formula	space group	system	method	result
monoclinic PbGeAl2F10	#5	in the PbGeGa2F10 lattice	HSE06+BSE	exciton binding energy (lowest direct state) 1.631 eV; E_opt (first bright exciton) 4.810 eV; refractive index at 589 nm including excitonic effects 1.690
cubic Rb2AgBiF6	#225	in the Rb2AgYF6 lattice	HSE06+BSE	exciton binding energy (lowest direct state) 2.184 eV; E_opt (first bright exciton) 3.823 eV; strong optical absorption onset E_onset at 10 μm⁻¹ 3.643 eV; reflectance R at λ = 589 nm 7.410 %; n(589 nm) 1.748